Computed values

rev-vdW-DF2 run on WMoTe4 (space group Cm), +2% (100) biaxial strain, out-of-plane dimension fixed finished: mean distance to the nearest neighbour = 2.754 Å, shortest distance from W to its first shell of neighbours = 2.752 Å, longest distance from W to its first shell of neighbours = 2.758 Å